SnHgCu2S4 (space group I-42m), [100] axis strained by -4.5%, remaining dimensions unchanged; PBEsol; strain-induced change in total energy 13.64 meV/atom; uniaxial stress σ (positive in tension) -4.519 GPa
Al2MgO4 (space group R3m), uniaxial [11-20] strain of -2.4%; rigid-ion Morse (force field); strain-induced change in total energy 4.124 meV/atom; uniaxial stress σ (positive in tension) -5.994 GPa
WInO4 (space group P-3m1), -1% biaxial strain in the (10-10) plane; PBEsol; strain-induced change in total energy 0.883 meV/atom; mean in-plane normal stress in the tension-positive convention -0.604 GPa
Ga7N2P5 (space group I-4m2), uniaxial [001] strain of +1.5%; PBEsol; strain-induced change in total energy 1.227 meV/atom; uniaxial stress σ (positive in tension) 1.569 GPa
Hf3Ge2 (space group P4/mbm), -3.6% biaxial strain parallel to (001); PET-OMAD-S (machine-learned potential); strain-induced change in total energy 33.82 meV/atom; mean in-plane normal stress in the tension-positive convention -7.972 GPa
RuV5Ge2 (space group P-4m2), [100] axis strained by -2.4%, remaining dimensions unchanged; MACE-MPA-0 (machine-learned potential); strain-induced change in total energy 7.730 meV/atom; uniaxial stress σ (positive in tension) -8.064 GPa
Co3Ir (space group Imm2), (001) plane strained biaxially by +1.6%, remaining dimensions unchanged; MACE-MPA-0 (machine-learned potential); strain-induced change in total energy 10.12 meV/atom; mean in-plane normal stress in the tension-positive convention 8.083 GPa
InGeTe3 (space group R-3), (0001) plane strained biaxially by -4.5%, remaining dimensions unchanged; r²SCAN+D3(BJ); strain-induced change in total energy 46.23 meV/atom; mean in-plane normal stress in the tension-positive convention -5.613 GPa
AlAgSiTe4 (space group I-4), uniaxial [001] strain of +1.6%; PET-OMAD-S (machine-learned potential); strain-induced change in total energy 0.901 meV/atom; uniaxial stress σ (positive in tension) 0.604 GPa
Mn4TiTaB2 (space group Amm2), uniaxial [100] strain of +0.8%; CHGNet 0.3.0 (machine-learned potential) (remark: doubtful: it relaxed to a cell whose proportions differ from the given one's by over 8%); strain-induced change in total energy 0.290 meV/atom; uniaxial stress σ (positive in tension) 1.162 GPa
TiHfGe2O8 (space group I-4), +0.8% biaxial strain parallel to (001); PET-MAD-S 1.6 (machine-learned potential); strain-induced change in total energy 1.949 meV/atom; mean in-plane normal stress in the tension-positive convention 3.899 GPa
Ag3P11 (space group Cm), -1.5% biaxial strain parallel to (001); PET-OMat-S (machine-learned potential); strain-induced change in total energy 2.833 meV/atom; mean in-plane normal stress in the tension-positive convention -1.458 GPa